Calculated properties

| Crystal | Space group | System | Theory | Remark | Result |
|---|---|---|---|---|---|
| Lu6WO12 | R-3 | S substituting for O (next to 4 Lu), 8.33% S | DFT-r2SCAN | - | cell length c 9.365 Å; average distance from the impurity site to the 4 nearest atoms 2.610 Å; ΔV_atom/V_atom 7.845 % |
| BaCdOPo | No. 186 | - | DFT-PBEsol | - | C13 23.48 GPa; C33 50.08 GPa; C44 17.38 GPa; Poisson's ratio (Voigt–Reuss–Hill average) 0.310; longitudinal wave velocity of the polycrystalline aggregate 3.013 km/s; speed of sound (shear waves, polycrystal) 1.581 km/s |
| YHf2N3 | Immm | neutral Hf-on-Y antisite, 30-atom cell, from the pure elements | DFT-HSE06 | doubtful: it includes the strain energy of another functional's geometry | E_form 0.4 eV |
| bismuth indium sulfide (BiIn₃S₆) | No. 11 | - | DFT-r2SCAN | - | atomic volume 24 Å³ per atom |